Calculated properties

| formula | functional | remark | D_0 [eV] |
|---|---|---|---|
| gas-phase dissociation ScH(OMe)2 → Sc(OMe)2 + H | r2SCAN-D4//ωB97X-D3(BJ) | not checked against measurements | 2.96 |